Computed values

Calculations on Mo4ZrHfN6 (P3m1) ((0001) in-plane biaxial strain of +1.6%) with DFT-PBE yield an a-axis lattice constant of 2.975 angstrom, a c-axis lattice parameter of 17.19 angstrom, a theoretical density of 9.294 g cm⁻³, a mean nearest-neighbor separation of 2.220 angstrom, a shortest bond length from Mo to its first coordination sphere of 2.198 angstrom and a longest Mo bond length in the first coordination shell of 2.233 angstrom.
With PBE+D3(BJ), we obtain for SnHfS4 (P-3m1) an a-axis lattice constant of 3.636 angstrom, a c-axis lattice parameter of 11.59 angstrom, a theoretical density of 5.321 g cm⁻³ and a mean nearest-neighbor separation of 2.561 angstrom.